Computed values

Within r2SCAN+rVV10, a (1 0 0) slab of K2Ag2SnSe4 [P2/c, monoclinic] is found to have a surface energy of 0.35 J m-2.

Within DFT (r2SCAN), a (01-11) slab of Sc2IrO6 [P321, trigonal] is found to have a surface energy of 1.20 J m-2.

Within DFT (r2SCAN), a (3 0 2) slab of BaAu2In2 [Pnma, orthorhombic] is found to have a surface energy of 0.68 J m-2.

Within r2SCAN+rVV10, a (1 1 -2) slab of Ta5W [C2/m, monoclinic] is found to have a surface energy of 3.02 J m-2.

Within r2SCAN+rVV10, a (2 1 1) slab of CdZnGe2P4 [I-4, tetragonal] is found to have a surface energy of 1.03 J m-2.

Within DFT (PBEsol), the (100) surface of TaGe [P213] is found to have a surface energy of 2.14 J m-2.

A (1 3 1) slab of BaPdAs2 [Cmcm, orthorhombic] was studied in DFT (r2SCAN), where its surface energy equals 0.64 J m-2.

A (0 1 0) slab of Ca3CoMnO6 [C2/c, monoclinic] was studied in r2SCAN+U+rVV10, where its surface energy equals 1.35 J m-2.

Within DFT (r2SCAN), a (1 1 -2) slab of Ti4Ta2Nb5 [P-1, triclinic] is found to have a surface energy of 2.14 J m-2.

A (2 0 -1) slab of LaGd7Ga8O24 [Cm, monoclinic] was studied in DFT (r2SCAN), where its surface energy equals 1.49 J m-2.

The (331) surface of Ru16GaSi15 [Fm-3m] was studied in DFT (r2SCAN), where its surface energy equals 2.05 J m-2.

The (10-11) surface of ZrMoP [P-62m] was studied in DFT (r2SCAN), where its surface energy equals 2.52 J m-2.